Calculated properties

additional Br atom in a-TaN, in one cell, at the highest saddle of the easiest endless path, with nearby atoms Ta 2.48, N 2.55, Ta 2.56, Ta 2.68, Ta 2.77, Ta 2.79, Ta 2.79, Ta 3.07 Å away, without zero-point energy; RPBE on rescaled r2SCAN geometries (remark: not checked against measurements; a cell of the glass isn't fully settled; the settled glass's own saddles weren't calculated, which makes the barrier unsure; a most stable site has a host atom moved to another place, and a lower one may have been missed; for H in metallic glasses such barriers are mostly above the measured ones; a learned potential made the glass); Ea for diffusion: 4.09 eV
additional Cl atom in a-Al₆₀Ti₄₀, in one cell, at the highest saddle of the easiest endless path, with nearby atoms Ti 2.26, Al 2.29, Ti 2.33, Ti 2.34 Å away, without zero-point energy; PBEsol on rescaled r2SCAN geometries (remark: not checked against measurements; a most stable site has a host atom moved to another place, and a lower one may have been missed; for H in metallic glasses such barriers are mostly above the measured ones; a learned potential made the glass); Ea for diffusion: 1.90 eV
an extra B atom in amorphous Ta2N, mean over cells, without zero-point energy; RPBE on rescaled r2SCAN geometries (remark: not checked against measurements; a most stable site has a host atom moved to another place, and a lower one may have been missed; an unconverged hop may be higher; a site's energy may be too low, if the glass itself settled; for H in metallic glasses such barriers are mostly above the measured ones; a learned potential made the glass); Ea for diffusion: 3.09 eV
additional He atom in a-Ti₃₅Si₂₂N₄₃, in one cell, at the highest saddle of the easiest endless path, with nearby atoms N 1.99, Ti 1.99, N 2.03, Ti 2.30, Ti 2.43 Å away, without zero-point energy; r²SCAN (remark: not checked against measurements; the glass itself settled at a site, which makes this unsure; a most stable site has a host atom moved to another place, and a lower one may have been missed; for H in metallic glasses such barriers are mostly above the measured ones; a learned potential made the glass); Ea for diffusion: 2.24 eV
additional Cl atom in a-W₂C, mean of the supercells, without zero-point correction; r²SCAN (remark: not checked against measurements; the glass itself settled at a saddle, which makes this unsure; a most stable site has a host atom moved to another place, and a lower one may have been missed; a site's energy may be too low, if the glass itself settled; for H in metallic glasses such barriers are mostly above the measured ones; a learned potential made the glass); Ea for diffusion: 3.89 eV
additional Ar atom in a-Ti₃₇Al₂₇C₃₆, in one cell, at the highest saddle of the easiest endless path, with nearby atoms Al 2.55, Al 2.60, Al 2.65, Al 2.85, Al 3.07, Al 3.11, Al 3.22, Ti 3.45, Ti 3.56 Å away, without zero-point energy; r²SCAN (remark: not checked against measurements; a site's energy may be too low, if the glass itself settled; a most stable site has a host atom moved to another place, and a lower one may have been missed; for H in metallic glasses such barriers are mostly above the measured ones; a learned potential made the glass); Ea for diffusion: 2.92 eV
additional C atom in a-W₆₄B₂₀N₁₆, one model cell, bottleneck saddle of the easiest infinite path, saddle neighbours W 1.95/1.97/2.04/2.48 Å, ZPE not included; r²SCAN (remark: not checked against measurements; a site's energy may be too low, if the glass itself settled; a most stable site has a host atom moved to another place, and a lower one may have been missed; for H in metallic glasses such barriers are mostly above the measured ones; a learned potential made the glass); Ea for diffusion: 2.77 eV
an extra F atom in amorphous Ti47N33O20, in one cell, at the highest saddle of the easiest endless path, with nearby atoms Ti 1.94, Ti 1.97, Ti 2.01 Å away, without zero-point energy; r²SCAN (remark: not checked against measurements; the glass itself settled at a site, which makes this unsure; the glass itself settled at a saddle, which makes this unsure; a most stable site has a host atom moved to another place, and a lower one may have been missed; for H in metallic glasses such barriers are mostly above the measured ones; a learned potential made the glass); Ea for diffusion: 3.01 eV
additional B atom in a-Ti₃₅Al₁₅N₅₀, mean of the supercells, without zero-point correction; r²SCAN (remark: not checked against measurements; the glass itself settled at a site, which makes this unsure; the glass itself settled at a saddle, which makes this unsure; a most stable site has a host atom moved to another place, and a lower one may have been missed; a site's energy may be too low, if the glass itself settled; a cell of the glass isn't fully settled; the settled glass's own saddles weren't calculated, which makes the barrier unsure; for H in metallic glasses such barriers are mostly above the measured ones; a learned potential made the glass); Ea for diffusion: 3.03 eV
additional S atom in a-W₂N, mean of the supercells, without zero-point correction; RPBE on rescaled r2SCAN geometries (remark: not checked against measurements; a site's energy may be too low, if the glass itself settled; the glass itself settled at a saddle, which makes this unsure; a cell of the glass isn't fully settled; the settled glass's own saddles weren't calculated, which makes the barrier unsure; a most stable site has a host atom moved to another place, and a lower one may have been missed; an unconverged hop may be higher; leaves out a cell with no converged saddle; for H in metallic glasses such barriers are mostly above the measured ones; a learned potential made the glass); Ea for diffusion: 3.51 eV
additional F atom in a-W₂C, in one cell, at the highest saddle of the easiest endless path, with nearby atoms W 2.13, W 2.18, W 2.24, C 2.26, C 2.40, W 2.48, W 2.65, W 2.72 Å away, without zero-point energy; RPBE on rescaled r2SCAN geometries (remark: not checked against measurements; a most stable site has a host atom moved to another place, and a lower one may have been missed; for H in metallic glasses such barriers are mostly above the measured ones; a learned potential made the glass); Ea for diffusion: 2.25 eV
an extra Cl atom in amorphous Mo2C, in one cell, at the highest saddle of the easiest endless path, with nearby atoms Mo 2.22, Mo 2.29, Mo 2.29, Mo 2.48, Mo 2.62 Å away, without zero-point energy; RPBE on rescaled r2SCAN geometries (remark: not checked against measurements; a site's energy may be too low, if the glass itself settled; a most stable site has a host atom moved to another place, and a lower one may have been missed; an unconverged hop may be higher; for H in metallic glasses such barriers are mostly above the measured ones; a learned potential made the glass); Ea for diffusion: 4.07 eV